First-principles data

a shorted capacitor of polar (Pca21) Hf0.5Zr0.5O2 (001) between N-ended TiN(111) electrodes, 8 cation planes thick, ordered alloy, rock-salt TiN strained to fit the film, abrupt single-domain model, polarization counted from cubic fluorite, with 1/2 H added for each outermost cation at its top interface, polarized away from the top interface by r2SCAN+rVV10 (remark: the same calculation in HSE06 missed its lab check; an electrode reconstructed) => electron barrier (interface that the polarization points away from) 2.03 eV, electron barrier (interface that the polarization points toward) 4.32 eV, hole barrier (interface that the polarization points away from) 2.64 eV, hole barrier (interface that the polarization points toward) 0.35 eV
2H-stacked WSe2 (P63/mmc) in which phosphorus substitutes for 2.08% of the selenium atoms (impurity density 6.7×10²⁰ cm⁻³), bulk layered host at its undoped r2SCAN+rVV10 lattice constants, regularly spaced neutral dopants, without spin-orbit effects by TASK on r2SCAN+rVV10 geometries (remark: the same calculation in HSE06 missed its lab check) => optical effective mass along c (undoped host with as many holes in rigid bands) 1.18 m_e, optical effective mass perpendicular to c (undoped host with as many holes in rigid bands) 0.708 m_e